Relaxed structures from a DFT study of AlH3(N(CH3)3) adsorbed on Al-terminated γ-TiAl(110) precovered with 19.0 Ti per nm²

They can include metastable forms and reference structures, such as a clean host or a free molecule. Learned potentials proposed many of the starting structures, and made any amorphous part.

A slab (Al49C3H12NTi62), relaxed in rev-vdW-DF2 with the first 48 atoms held:
127
Lattice="12.1905 0 0 -4.0635 11.2331 0 0 0 30" pbc="T T F"
Al 0 1.404 6
Al 4.064 1.404 6
Al 8.127 1.404 6
Al 0 4.212 6
Al 4.064 4.212 6
Al 8.127 4.212 6
Al 0 7.021 6
Al 4.064 7.021 6
Al 8.127 7.021 6
Al 0 9.829 6
Al 4.064 9.829 6
Al 8.127 9.829 6
Ti 2.032 0 7.404
Ti 6.095 0 7.404
Ti 10.159 0 7.404
Ti 2.032 2.808 7.404
Ti 6.095 2.808 7.404
Ti 10.159 2.808 7.404
Ti -2.032 5.617 7.404
Ti 2.032 5.617 7.404
Ti 6.095 5.617 7.404
Ti -2.032 8.425 7.404
Ti 2.032 8.425 7.404
Ti 6.095 8.425 7.404
Al 0 1.404 8.808
Al 4.064 1.404 8.808
Al 8.127 1.404 8.808
Al 0 4.212 8.808
Al 4.064 4.212 8.808
Al 8.127 4.212 8.808
Al 0 7.021 8.808
Al 4.064 7.021 8.808
Al 8.127 7.021 8.808
Al 0 9.829 8.808
Al 4.064 9.829 8.808
Al 8.127 9.829 8.808
Ti 2.032 0 10.212
Ti 6.095 0 10.212
Ti 10.159 0 10.212
Ti 2.032 2.808 10.212
Ti 6.095 2.808 10.212
Ti 10.159 2.808 10.212
Ti -2.032 5.617 10.212
Ti 2.032 5.617 10.212
Ti 6.095 5.617 10.212
Ti -2.032 8.425 10.212
Ti 2.032 8.425 10.212
Ti 6.095 8.425 10.212
Al 0.01 1.404 11.623
Al 4.054 1.405 11.611
Al 8.124 1.409 11.605
Al 0.004 4.208 11.625
Al 4.058 4.223 11.624
Al 8.126 4.21 11.616
Al -0.007 7.015 11.615
Al 4.068 7.011 11.614
Al 8.132 7.022 11.611
Al -0.01 9.823 11.611
Al 4.065 9.825 11.597
Al 8.133 9.838 11.622
Ti 2.021 11.226 12.943
Ti 10.162 0.006 12.985
Ti 2.046 2.81 12.999
Ti 6.076 2.82 12.979
Ti 10.158 2.801 12.994
Ti 2.017 5.617 13.02
Ti 6.118 5.62 13
Ti 10.155 5.613 12.981
Ti -2.04 8.437 12.994
Ti 2.023 8.401 12.96
Ti 6.118 8.432 12.971
Ti -2.027 11.219 13.021
Al 4.07 1.399 14.441
Al 8.07 1.436 14.409
Al 4.091 6.958 14.405
Al 0.032 9.801 14.432
Al 4.04 9.828 14.366
Al 0.03 1.386 14.453
Al 0.012 4.189 14.487
Al 4.059 4.239 14.491
Al 8.113 4.188 14.454
Al -0.015 7.003 14.499
Al 8.134 7.044 14.457
Al 8.095 9.878 14.613
Ti 10.11 5.566 15.723
Ti 2.142 8.355 15.729
Ti 5.999 8.435 15.698
Ti 2.038 11.208 15.722
Ti 10.006 0.046 15.759
Ti 2.085 2.797 15.838
Ti 6.035 2.839 15.793
Ti 10.175 2.767 15.79
Ti 6.176 5.6 15.845
Ti -1.995 8.432 15.767
Ti 1.999 5.609 15.879
Ti -1.874 11.185 15.893
Ti 3.971 9.784 17.235
Ti 0.201 1.185 17.281
Ti 4.119 1.328 17.253
Ti 7.707 1.397 17.308
Ti 8.235 4.124 17.284
Ti -0.078 4.176 17.3
Ti 4.002 4.299 17.306
Ti 4.506 7.027 17.303
Ti 0.357 9.626 17.254
Ti 8.522 7.155 17.407
Ti -0.629 7.05 17.462
Ti 7.278 9.8 17.476
Ti 10.122 1.447 18.119
Ti 2.051 7.201 18.127
Al -2.314 9.793 18.202
H -2.197 6.953 18.634
H 0.427 8.214 18.642
H 8.326 8.69 18.595
H 3.341 0.322 20.188
H 1.64 0.877 20.194
N -2.163 10.012 20.369
H 7.972 10.49 20.517
C 2.35 0.165 20.642
H -0.2 9.242 20.568
H -1.5 8.034 20.729
H 8.373 8.781 20.858
C -1.202 9.062 20.978
C -3.492 9.818 20.999
H 2.412 0.335 21.731
H -1.184 9.196 22.074
H -3.43 10.046 22.078

A slab (Al49C3H12NTi62), relaxed in rev-vdW-DF2 with the first 48 atoms held:
127
Lattice="12.1905 0 0 -4.0635 11.2331 0 0 0 30" pbc="T T F"
Al 0 1.404 6
Al 4.064 1.404 6
Al 8.127 1.404 6
Al 0 4.212 6
Al 4.064 4.212 6
Al 8.127 4.212 6
Al 0 7.021 6
Al 4.064 7.021 6
Al 8.127 7.021 6
Al 0 9.829 6
Al 4.064 9.829 6
Al 8.127 9.829 6
Ti 2.032 0 7.404
Ti 6.095 0 7.404
Ti 10.159 0 7.404
Ti 2.032 2.808 7.404
Ti 6.095 2.808 7.404
Ti 10.159 2.808 7.404
Ti -2.032 5.617 7.404
Ti 2.032 5.617 7.404
Ti 6.095 5.617 7.404
Ti -2.032 8.425 7.404
Ti 2.032 8.425 7.404
Ti 6.095 8.425 7.404
Al 0 1.404 8.808
Al 4.064 1.404 8.808
Al 8.127 1.404 8.808
Al 0 4.212 8.808
Al 4.064 4.212 8.808
Al 8.127 4.212 8.808
Al 0 7.021 8.808
Al 4.064 7.021 8.808
Al 8.127 7.021 8.808
Al 0 9.829 8.808
Al 4.064 9.829 8.808
Al 8.127 9.829 8.808
Ti 2.032 0 10.212
Ti 6.095 0 10.212
Ti 10.159 0 10.212
Ti 2.032 2.808 10.212
Ti 6.095 2.808 10.212
Ti 10.159 2.808 10.212
Ti -2.032 5.617 10.212
Ti 2.032 5.617 10.212
Ti 6.095 5.617 10.212
Ti -2.032 8.425 10.212
Ti 2.032 8.425 10.212
Ti 6.095 8.425 10.212
Al 0 1.399 11.62
Al 4.066 1.401 11.601
Al 8.124 1.393 11.613
Al 0.003 4.204 11.607
Al 4.066 4.226 11.609
Al 8.12 4.213 11.606
Al 0 7.021 11.606
Al 4.062 7.027 11.62
Al 8.128 7.028 11.61
Al 0.001 9.828 11.608
Al 4.069 9.827 11.627
Al 8.12 9.834 11.624
Ti 2.03 -0.001 12.984
Ti 10.158 0 13.033
Ti 2.055 2.813 12.972
Ti 6.085 2.821 12.96
Ti 10.146 2.792 12.972
Ti 2.018 5.617 12.986
Ti 6.107 5.64 12.995
Ti 10.161 5.604 12.954
Ti -2.028 8.429 12.971
Ti 2.026 8.423 12.996
Ti 6.098 8.433 13.008
Ti 2.033 11.218 12.979
Al 4.082 1.397 14.404
Al 8.075 1.377 14.444
Al 0.014 4.18 14.433
Al 8.097 4.221 14.44
Al 4.075 4.259 14.432
Al -0.014 7.001 14.442
Al 8.157 7.024 14.442
Al 0.002 9.826 14.423
Al 0.033 1.406 14.489
Al 4.036 7.047 14.469
Al 4.056 9.819 14.525
Al 8.139 9.858 14.503
Ti 10.09 2.768 15.689
Ti 10.173 5.547 15.75
Ti 2.152 2.82 15.778
Ti 6.032 2.841 15.762
Ti 2.03 5.603 15.782
Ti 6.084 5.681 15.822
Ti 1.939 8.423 15.835
Ti 6.157 8.438 15.809
Ti -1.976 8.452 15.755
Ti -1.96 11.232 15.778
Ti 1.983 11.203 15.789
Ti 10.138 0.033 15.921
Ti 4.096 1.41 17.209
Ti 0.458 1.394 17.335
Ti 7.754 1.413 17.309
Ti -0.101 4.062 17.264
Ti 8.145 4.184 17.299
Ti 4.178 4.311 17.268
Ti 3.645 7.036 17.335
Ti 4.245 9.719 17.34
Ti -0.025 9.826 17.257
Ti 7.988 9.786 17.337
Ti -0.287 6.928 17.355
Ti 8.57 6.993 17.352
Ti 10.169 2.012 18.096
Ti 6.095 7.175 18.131
H -1.933 6.986 18.534
H -0.172 5.434 18.676
H 8.33 5.589 18.717
Al 10.181 5.166 18.774
N 10.228 5.354 20.886
H -0.911 7.191 20.893
H 9.504 7.345 20.91
H 0.125 5.013 21.003
H -0.878 3.543 21.055
H 8.859 3.751 21.087
H 8.121 5.372 21.097
C -1.838 6.77 21.305
C -0.804 4.584 21.4
C 8.979 4.783 21.446
H -1.817 6.838 22.407
H -0.79 4.614 22.503
H 9.018 4.796 22.549

A slab (Al49C3H12NTi62), relaxed in rev-vdW-DF2 with the first 48 atoms held:
127
Lattice="12.1905 0 0 -4.0635 11.2331 0 0 0 30" pbc="T T F"
Al 0 1.404 6
Al 4.064 1.404 6
Al 8.127 1.404 6
Al 0 4.212 6
Al 4.064 4.212 6
Al 8.127 4.212 6
Al 0 7.021 6
Al 4.064 7.021 6
Al 8.127 7.021 6
Al 0 9.829 6
Al 4.064 9.829 6
Al 8.127 9.829 6
Ti 2.032 0 7.404
Ti 6.095 0 7.404
Ti 10.159 0 7.404
Ti 2.032 2.808 7.404
Ti 6.095 2.808 7.404
Ti 10.159 2.808 7.404
Ti -2.032 5.617 7.404
Ti 2.032 5.617 7.404
Ti 6.095 5.617 7.404
Ti -2.032 8.425 7.404
Ti 2.032 8.425 7.404
Ti 6.095 8.425 7.404
Al 0 1.404 8.808
Al 4.064 1.404 8.808
Al 8.127 1.404 8.808
Al 0 4.212 8.808
Al 4.064 4.212 8.808
Al 8.127 4.212 8.808
Al 0 7.021 8.808
Al 4.064 7.021 8.808
Al 8.127 7.021 8.808
Al 0 9.829 8.808
Al 4.064 9.829 8.808
Al 8.127 9.829 8.808
Ti 2.032 0 10.212
Ti 6.095 0 10.212
Ti 10.159 0 10.212
Ti 2.032 2.808 10.212
Ti 6.095 2.808 10.212
Ti 10.159 2.808 10.212
Ti -2.032 5.617 10.212
Ti 2.032 5.617 10.212
Ti 6.095 5.617 10.212
Ti -2.032 8.425 10.212
Ti 2.032 8.425 10.212
Ti 6.095 8.425 10.212
Al 0.004 1.394 11.614
Al 4.069 1.405 11.611
Al 8.12 1.398 11.615
Al 0.002 4.208 11.596
Al 4.07 4.221 11.622
Al 8.117 4.207 11.611
Al -0.003 7.025 11.605
Al 4.074 7.02 11.624
Al 8.117 7.021 11.611
Al 0 9.826 11.616
Al 4.068 9.824 11.626
Al 8.122 9.839 11.624
Ti 10.148 5.609 12.942
Ti 2.055 0.003 13
Ti 10.143 0 13.019
Ti 2.054 2.815 12.97
Ti 6.087 2.82 12.995
Ti 10.15 2.784 12.96
Ti 2.035 5.622 12.984
Ti 6.1 5.602 13.021
Ti -2.05 8.436 12.979
Ti 2.032 8.418 12.995
Ti 6.108 8.426 13.001
Ti 2.028 11.229 12.981
Al 0.028 1.341 14.403
Al -0.024 4.212 14.365
Al 8.16 4.183 14.433
Al 8.133 7.016 14.441
Al -0.057 7.052 14.407
Al 4.07 1.428 14.458
Al 8.113 1.386 14.501
Al 4.094 7.002 14.456
Al -0.013 9.804 14.454
Al 4.075 9.805 14.488
Al 8.123 9.854 14.49
Al 4.032 4.261 14.611
Ti 10.272 2.738 15.731
Ti 1.933 2.819 15.696
Ti 10.164 5.591 15.72
Ti 1.982 11.183 15.723
Ti 6.132 2.816 15.767
Ti 1.879 5.663 15.756
Ti 2.049 8.382 15.794
Ti 6.148 8.413 15.84
Ti -2.091 8.456 15.791
Ti -1.95 11.217 15.845
Ti 6.255 5.568 15.895
Ti 6.065 11.224 15.877
Ti -0.09 4.172 17.235
Ti 0.44 1.41 17.302
Ti 8.487 4.01 17.254
Ti 4.263 6.797 17.288
Ti 8.188 6.947 17.253
Ti -0.422 7.015 17.306
Ti 0.11 9.743 17.285
Ti 3.984 9.797 17.301
Ti 8.07 9.915 17.306
Ti 4.465 1.54 17.411
Ti 7.495 1.433 17.464
Ti 3.214 4.182 17.47
Ti 10.176 1.568 18.126
Ti 1.986 7.048 18.122
Al 5.813 4.173 18.198
H 8.56 2.586 18.631
H 4.259 3.08 18.586
H 5.937 1.369 18.653
H 6.84 6.336 20.127
H 5.058 6.309 20.246
H 8.104 4.279 20.389
N 5.989 4.409 20.36
C 5.987 5.864 20.637
H 7.25 2.743 20.696
H 3.904 4.228 20.682
H 4.83 2.711 20.866
C 7.24 3.822 20.893
C 4.838 3.791 21.061
H 6.06 6.043 21.724
H 7.31 4.007 21.98
H 4.919 3.975 22.147

A slab (Al49C3H12NTi62), relaxed in rev-vdW-DF2 with the first 48 atoms held:
127
Lattice="12.1905 0 0 -4.0635 11.2331 0 0 0 30" pbc="T T F"
Al 0 1.404 6
Al 4.064 1.404 6
Al 8.127 1.404 6
Al 0 4.212 6
Al 4.064 4.212 6
Al 8.127 4.212 6
Al 0 7.021 6
Al 4.064 7.021 6
Al 8.127 7.021 6
Al 0 9.829 6
Al 4.064 9.829 6
Al 8.127 9.829 6
Ti 2.032 0 7.404
Ti 6.095 0 7.404
Ti 10.159 0 7.404
Ti 2.032 2.808 7.404
Ti 6.095 2.808 7.404
Ti 10.159 2.808 7.404
Ti -2.032 5.617 7.404
Ti 2.032 5.617 7.404
Ti 6.095 5.617 7.404
Ti -2.032 8.425 7.404
Ti 2.032 8.425 7.404
Ti 6.095 8.425 7.404
Al 0 1.404 8.808
Al 4.064 1.404 8.808
Al 8.127 1.404 8.808
Al 0 4.212 8.808
Al 4.064 4.212 8.808
Al 8.127 4.212 8.808
Al 0 7.021 8.808
Al 4.064 7.021 8.808
Al 8.127 7.021 8.808
Al 0 9.829 8.808
Al 4.064 9.829 8.808
Al 8.127 9.829 8.808
Ti 2.032 0 10.212
Ti 6.095 0 10.212
Ti 10.159 0 10.212
Ti 2.032 2.808 10.212
Ti 6.095 2.808 10.212
Ti 10.159 2.808 10.212
Ti -2.032 5.617 10.212
Ti 2.032 5.617 10.212
Ti 6.095 5.617 10.212
Ti -2.032 8.425 10.212
Ti 2.032 8.425 10.212
Ti 6.095 8.425 10.212
Al 0 1.409 11.62
Al 4.066 1.415 11.613
Al 8.124 1.407 11.601
Al 0.006 4.207 11.624
Al 4.058 4.214 11.627
Al 8.126 4.214 11.608
Al -0.001 7.013 11.61
Al 4.065 7.014 11.62
Al 8.127 7.02 11.606
Al 0.007 9.829 11.606
Al 4.06 9.816 11.609
Al 8.124 9.837 11.607
Ti 2.044 0.017 12.972
Ti 2.032 2.808 13.033
Ti 6.094 2.824 12.979
Ti 10.16 2.809 12.984
Ti 2.029 5.608 13.008
Ti 6.101 5.619 12.996
Ti 10.155 5.613 12.971
Ti -2.034 8.437 12.954
Ti 2.02 8.402 12.995
Ti 6.109 8.425 12.986
Ti 2.042 11.221 12.96
Ti 6.072 11.228 12.972
Al 4.116 1.431 14.443
Al 8.108 1.411 14.404
Al 8.124 4.216 14.423
Al -0.03 7.018 14.443
Al 8.141 7.041 14.441
Al 0.03 9.82 14.439
Al 4.051 9.783 14.432
Al 8.113 9.861 14.433
Al -0.033 1.402 14.49
Al -0.013 4.183 14.503
Al 4.071 4.222 14.524
Al 4.091 6.995 14.469
Ti 2.103 0.04 15.689
Ti 6.144 2.838 15.788
Ti 10.086 2.81 15.778
Ti 1.971 5.603 15.809
Ti 6.188 5.618 15.835
Ti 10.103 5.589 15.755
Ti 2.042 8.36 15.822
Ti 6.097 8.439 15.781
Ti -2.047 8.494 15.75
Ti 2.094 11.2 15.761
Ti 5.974 11.222 15.778
Ti 2.053 2.775 15.921
Ti 8.093 1.398 17.209
Ti -0.461 1.415 17.336
Ti 4.435 1.394 17.308
Ti 8.15 4.216 17.257
Ti 0.139 4.255 17.337
Ti 3.882 4.322 17.34
Ti 4.481 7.005 17.335
Ti 3.948 9.73 17.268
Ti -0.018 9.855 17.299
Ti 8.228 9.981 17.264
Ti -0.444 7.048 17.353
Ti 8.412 7.114 17.354
Ti 2.018 0.797 18.096
Ti 2.032 6.867 18.131
H -2.136 7.056 18.534
H -0.207 8.453 18.721
H 8.296 8.607 18.671
Al -2.057 8.876 18.773
H -1.221 6.76 20.909
H 9.188 6.778 20.905
N -2.093 8.691 20.885
H 7.991 8.869 21.012
H -3.314 10.413 21.042
H 0.01 8.838 21.085
H -0.853 10.395 21.086
C -2.108 7.27 21.309
C -3.305 9.373 21.399
C -0.889 9.356 21.441
H -2.114 7.204 22.411
H -0.922 9.334 22.544
H -3.311 9.353 22.502

A slab (Al49C3H12NTi62), relaxed in rev-vdW-DF2 with the first 48 atoms held:
127
Lattice="12.1905 0 0 -4.0635 11.2331 0 0 0 30" pbc="T T F"
Al 0 1.404 6
Al 4.064 1.404 6
Al 8.127 1.404 6
Al 0 4.212 6
Al 4.064 4.212 6
Al 8.127 4.212 6
Al 0 7.021 6
Al 4.064 7.021 6
Al 8.127 7.021 6
Al 0 9.829 6
Al 4.064 9.829 6
Al 8.127 9.829 6
Ti 2.032 0 7.404
Ti 6.095 0 7.404
Ti 10.159 0 7.404
Ti 2.032 2.808 7.404
Ti 6.095 2.808 7.404
Ti 10.159 2.808 7.404
Ti -2.032 5.617 7.404
Ti 2.032 5.617 7.404
Ti 6.095 5.617 7.404
Ti -2.032 8.425 7.404
Ti 2.032 8.425 7.404
Ti 6.095 8.425 7.404
Al 0 1.404 8.808
Al 4.064 1.404 8.808
Al 8.127 1.404 8.808
Al 0 4.212 8.808
Al 4.064 4.212 8.808
Al 8.127 4.212 8.808
Al 0 7.021 8.808
Al 4.064 7.021 8.808
Al 8.127 7.021 8.808
Al 0 9.829 8.808
Al 4.064 9.829 8.808
Al 8.127 9.829 8.808
Ti 2.032 0 10.212
Ti 6.095 0 10.212
Ti 10.159 0 10.212
Ti 2.032 2.808 10.212
Ti 6.095 2.808 10.212
Ti 10.159 2.808 10.212
Ti -2.032 5.617 10.212
Ti 2.032 5.617 10.212
Ti 6.095 5.617 10.212
Ti -2.032 8.425 10.212
Ti 2.032 8.425 10.212
Ti 6.095 8.425 10.212
Al -0.01 1.405 11.624
Al 4.066 1.4 11.605
Al 8.137 1.404 11.611
Al -0.006 4.203 11.623
Al 4.061 4.216 11.597
Al 8.136 4.218 11.611
Al -0.004 7.019 11.611
Al 4.059 7.03 11.613
Al 8.133 7.026 11.615
Al 0.001 9.831 11.616
Al 4.069 9.819 11.623
Al 8.123 9.834 11.625
Ti 6.106 2.815 12.943
Ti 2.032 0.007 12.994
Ti 2.028 2.802 12.987
Ti 10.154 2.823 13.023
Ti -2.023 5.603 12.994
Ti 2.011 5.608 12.972
Ti 6.102 5.64 12.96
Ti -2.028 8.428 12.979
Ti 2.01 8.421 12.999
Ti 6.11 8.424 13.018
Ti 2.051 11.221 12.977
Ti 6.082 11.232 12.998
Al 4.12 1.373 14.408
Al 8.12 1.407 14.439
Al 4.088 4.211 14.369
Al 8.092 4.241 14.433
Al 4.036 7.083 14.404
Al -0.03 1.422 14.455
Al -0.004 6.995 14.456
Al 8.14 7.037 14.495
Al 4.068 9.803 14.489
Al 0.014 9.851 14.453
Al 8.116 9.851 14.486
Al 0.032 4.163 14.618
Ti 6.091 2.831 15.723
Ti 2.131 5.605 15.703
Ti 5.981 5.687 15.733
Ti -1.982 8.474 15.721
Ti 2.018 0.04 15.79
Ti 10.108 0.011 15.834
Ti 2.183 2.762 15.764
Ti 10.119 5.607 15.765
Ti 1.953 8.439 15.844
Ti 2.089 11.2 15.79
Ti 9.996 2.855 15.896
Ti 6.127 8.431 15.878
Ti 8.071 1.463 17.249
Ti 4.155 4.254 17.239
Ti 4.481 1.406 17.304
Ti -0.209 1.623 17.282
Ti 7.765 4.415 17.254
Ti 3.63 7.015 17.306
Ti 4.127 9.748 17.305
Ti -0.108 9.908 17.283
Ti 8.2 9.864 17.299
Ti -0.371 6.881 17.398
Ti 8.746 6.992 17.448
Ti 0.846 4.244 17.486
Ti 2.072 1.355 18.118
Ti 6.092 6.847 18.132
Al 10.437 4.274 18.187
H -1.858 7.147 18.571
H -0.198 5.341 18.651
H 7.721 5.816 18.673
H 9.008 2.335 20.146
H 8.035 3.843 20.18
N 10.134 4.117 20.334
H -0.783 2.424 20.454
C 8.91 3.329 20.606
H 9.139 5.972 20.558
H 0.017 3.991 20.746
H -1.284 6.039 20.77
C -0.897 3.409 20.928
C 10.006 5.447 20.977
H 8.767 3.214 21.696
H -1.049 3.286 22.016
H 9.881 5.323 22.068

A slab (Al49C3H12NTi62), relaxed in rev-vdW-DF2 with the first 48 atoms held:
127
Lattice="12.1905 0 0 -4.0635 11.2331 0 0 0 30" pbc="T T F"
Al 0 1.404 6
Al 4.064 1.404 6
Al 8.127 1.404 6
Al 0 4.212 6
Al 4.064 4.212 6
Al 8.127 4.212 6
Al 0 7.021 6
Al 4.064 7.021 6
Al 8.127 7.021 6
Al 0 9.829 6
Al 4.064 9.829 6
Al 8.127 9.829 6
Ti 2.032 0 7.404
Ti 6.095 0 7.404
Ti 10.159 0 7.404
Ti 2.032 2.808 7.404
Ti 6.095 2.808 7.404
Ti 10.159 2.808 7.404
Ti -2.032 5.617 7.404
Ti 2.032 5.617 7.404
Ti 6.095 5.617 7.404
Ti -2.032 8.425 7.404
Ti 2.032 8.425 7.404
Ti 6.095 8.425 7.404
Al 0 1.404 8.808
Al 4.064 1.404 8.808
Al 8.127 1.404 8.808
Al 0 4.212 8.808
Al 4.064 4.212 8.808
Al 8.127 4.212 8.808
Al 0 7.021 8.808
Al 4.064 7.021 8.808
Al 8.127 7.021 8.808
Al 0 9.829 8.808
Al 4.064 9.829 8.808
Al 8.127 9.829 8.808
Ti 2.032 0 10.212
Ti 6.095 0 10.212
Ti 10.159 0 10.212
Ti 2.032 2.808 10.212
Ti 6.095 2.808 10.212
Ti 10.159 2.808 10.212
Ti -2.032 5.617 10.212
Ti 2.032 5.617 10.212
Ti 6.095 5.617 10.212
Ti -2.032 8.425 10.212
Ti 2.032 8.425 10.212
Ti 6.095 8.425 10.212
Al 0.007 1.399 11.611
Al 4.063 1.403 11.604
Al 8.126 1.4 11.61
Al 0.002 4.211 11.604
Al 4.07 4.224 11.621
Al 8.12 4.208 11.617
Al -0.001 7.021 11.608
Al 4.077 7.02 11.628
Al 8.112 7.016 11.618
Al -0.001 9.821 11.615
Al 4.066 9.824 11.623
Al 8.124 9.831 11.617
Ti 10.16 0.001 12.993
Ti 2.047 2.814 12.972
Ti 6.084 2.822 12.977
Ti 10.166 2.791 12.979
Ti 2.049 5.623 12.99
Ti 10.135 5.605 12.956
Ti -2.051 8.427 12.976
Ti 2.034 8.421 12.998
Ti 6.102 8.424 13
Ti -2.017 11.23 12.985
Ti 2.02 11.227 12.972
Ti 6.104 5.6 13.051
Al 0.041 1.364 14.42
Al 4.057 1.414 14.433
Al 8.127 1.382 14.436
Al -0.01 4.203 14.391
Al -0.042 7.053 14.402
Al 8.159 4.182 14.491
Al 4.1 7.003 14.482
Al 8.108 6.995 14.469
Al -0.012 9.805 14.451
Al 4.073 9.802 14.487
Al 8.126 9.834 14.466
Al 4.052 4.255 14.558
Ti 1.976 2.841 15.729
Ti 6.106 2.787 15.684
Ti -2.011 5.592 15.711
Ti 1.98 11.202 15.733
Ti 10.258 2.731 15.79
Ti 1.906 5.672 15.755
Ti -2.091 8.448 15.776
Ti 2.032 8.402 15.829
Ti -1.966 11.22 15.815
Ti 6.089 11.217 15.79
Ti 6.141 8.406 15.857
Ti 6.206 5.498 16.076
Ti 0.411 1.427 17.327
Ti 7.627 1.482 17.328
Ti 8.658 4.115 17.338
Ti 0.01 4.243 17.258
Ti -0.431 7.028 17.294
Ti 4.218 6.991 17.31
Ti 8.242 6.954 17.265
Ti 0.05 9.789 17.282
Ti 4.037 9.911 17.293
Ti 8.088 9.939 17.282
Ti 4.384 1.569 17.356
Ti 3.464 4.275 17.417
H 5.09 5.271 17.713
Ti 10.116 1.229 18.111
Ti 1.908 6.959 18.14
Al 6.111 3.581 18.325
H 6.054 1.694 18.559
H 4.293 3.087 18.661
H 5.88 6.105 20.138
H 8.036 5.027 20.248
N 6.175 4.026 20.412
H 4.386 5.168 20.412
H 8.149 3.277 20.596
C 5.439 5.277 20.712
C 7.591 4.197 20.821
H 4.533 2.78 20.899
H 6.131 1.984 20.969
C 5.583 2.909 21.191
H 5.498 5.501 21.791
H 7.649 4.423 21.9
H 5.645 3.132 22.27

A slab (Al48Ti62), relaxed in rev-vdW-DF2 with the first 48 atoms held:
110
Lattice="12.1905 0 0 -4.0635 11.2331 0 0 0 30" pbc="T T F"
Al 0 1.404 6
Al 4.064 1.404 6
Al 8.127 1.404 6
Al 0 4.212 6
Al 4.064 4.212 6
Al 8.127 4.212 6
Al 0 7.021 6
Al 4.064 7.021 6
Al 8.127 7.021 6
Al 0 9.829 6
Al 4.064 9.829 6
Al 8.127 9.829 6
Ti 2.032 0 7.404
Ti 6.095 0 7.404
Ti 10.159 0 7.404
Ti 2.032 2.808 7.404
Ti 6.095 2.808 7.404
Ti 10.159 2.808 7.404
Ti -2.032 5.617 7.404
Ti 2.032 5.617 7.404
Ti 6.095 5.617 7.404
Ti -2.032 8.425 7.404
Ti 2.032 8.425 7.404
Ti 6.095 8.425 7.404
Al 0 1.404 8.808
Al 4.064 1.404 8.808
Al 8.127 1.404 8.808
Al 0 4.212 8.808
Al 4.064 4.212 8.808
Al 8.127 4.212 8.808
Al 0 7.021 8.808
Al 4.064 7.021 8.808
Al 8.127 7.021 8.808
Al 0 9.829 8.808
Al 4.064 9.829 8.808
Al 8.127 9.829 8.808
Ti 2.032 0 10.212
Ti 6.095 0 10.212
Ti 10.159 0 10.212
Ti 2.032 2.808 10.212
Ti 6.095 2.808 10.212
Ti 10.159 2.808 10.212
Ti -2.032 5.617 10.212
Ti 2.032 5.617 10.212
Ti 6.095 5.617 10.212
Ti -2.032 8.425 10.212
Ti 2.032 8.425 10.212
Ti 6.095 8.425 10.212
Al 0.003 1.408 11.615
Al 4.063 1.406 11.605
Al 8.124 1.403 11.613
Al -0.002 4.211 11.619
Al 4.065 4.219 11.611
Al 8.128 4.205 11.612
Al -0.003 7.02 11.614
Al 4.066 7.024 11.615
Al 8.127 7.022 11.605
Al 0.001 9.821 11.613
Al 4.061 9.827 11.618
Al 8.128 9.835 11.612
Ti 10.156 0.009 12.99
Ti 2.041 2.822 12.98
Ti 6.087 2.812 12.976
Ti 10.16 2.801 13.005
Ti 2.03 5.624 12.991
Ti 6.109 5.615 12.972
Ti 10.148 5.603 12.975
Ti -2.04 8.428 12.978
Ti 2.032 8.416 13.005
Ti 6.103 8.439 12.979
Ti -2.018 11.231 12.972
Ti 2.021 11.219 12.974
Al 0.036 1.413 14.448
Al 4.063 1.409 14.423
Al 8.092 1.402 14.444
Al -0.035 7.018 14.449
Al 4.099 7.03 14.445
Al 8.125 7.027 14.423
Al -0.008 4.206 14.485
Al 4.078 4.237 14.452
Al 8.121 4.177 14.459
Al -0.005 9.792 14.46
Al 4.055 9.822 14.482
Al 8.14 9.855 14.451
Ti 10.153 0.029 15.77
Ti 6.05 2.82 15.792
Ti 2.082 2.855 15.793
Ti 2.033 5.644 15.775
Ti 6.156 5.607 15.788
Ti 10.098 5.58 15.778
Ti -2.082 8.437 15.794
Ti 6.143 8.472 15.79
Ti -1.97 11.224 15.786
Ti 1.973 11.194 15.777
Ti 10.161 2.768 15.855
Ti 2.04 8.381 15.858
Ti 4.066 1.404 17.222
Ti 8.126 7.023 17.222
Ti 0.374 1.426 17.3
Ti 7.748 1.393 17.299
Ti 8.19 4.154 17.283
Ti 0.012 4.268 17.29
Ti 3.981 4.32 17.271
Ti -0.385 7.011 17.305
Ti 4.431 7.04 17.3
Ti 0.063 9.766 17.283
Ti 4.088 9.885 17.288
Ti 8.04 9.945 17.27
Ti 10.158 1.199 18.123
Ti 2.023 6.819 18.125
